Calculations on C₈H₁₆N₂O₈S₂ in P1̄ with r2SCAN+rVV10 yield an occupation n_2p per N atom of 3.9, a centroid of the occupied N 2p PDOS (E_VBM = 0) of -7.74 eV, an occupation n_3p per S atom of 4.3 and a centroid of the occupied S 3p PDOS (E_VBM = 0) of -2.12 eV.